Formula & Symmetry & Case & Method & Result \\
\hline
rhombohedral Ca$_{3}$SO$_{6}$ & R-3 & with the lattice vectors of Ca$_{3}$SeO$_{6}$ & DFT-PBEsol & hole mass (harmonic mean over directions) 2.477 m_e; shear modulus (Hill average) 47.33 GPa; Young's modulus (Hill average) 119.7 GPa; elastic constant C11 158.5 GPa; elastic constant C12 44.34 GPa \\
cubic Ba$_{3}$SiO & Pm-3m & - & DFT-r2SCAN & volume 30.8 Å³ per atom \\